First-principles data

According to r²SCAN+rVV10, a ferroelectric Pca2_1 Hf0.5Zr0.5O2(001) film sandwiched between W(110) electrodes under short-circuit conditions (8 cation planes thick, ordered alloy, bcc W strained to fit the film, abrupt single-domain model, polarization counted from cubic fluorite, with V in place of all the outermost cations and 1/2 O added for each outermost cation at its top interface, polarized toward the top interface) (remark: the same calculation in HSE06 missed its lab check; sensitive to spin) has an n-type Schottky barrier with polarisation pointing away from the interface of 1.63 eV, an electron barrier Φe at the interface with positive bound polarization charge of 2.54 eV, a hole Schottky barrier height with polarization pointing away from the interface of 3.00 eV and a Φp (P pointing toward the interface) of 2.10 eV.